Calculated properties

crystal, space group, method, theoretical Eg^SOC [eV]
Sc5HfC4, C2/m, r2SCAN, 0.00
HfSn2Zr3, P-4m2, r2SCAN, 0.00
Ce2Cs3S6Sn, C2/m, r2SCAN+rVV10, 0.00
AuCuTiZr, P4mm, r2SCAN, 0.00